Simulation summary

RPBE//rev-vdW-DF2 gives the reaction Si2H6* → 2 SiH3* on Co/Si-terminated CoSi(100) precovered with 1.9 (EtCp) per nm² (supercell area of 1.56 nm²) (remark: the barrier may be too high, as the path starts above the reactants' lowest state; a lower path, on which other bonds change too, may exist) an activation energy of the reverse reaction from the separately adsorbed products of 1.12 eV and a transition-state energy referenced to the vapour-phase reactant of -0.19 eV.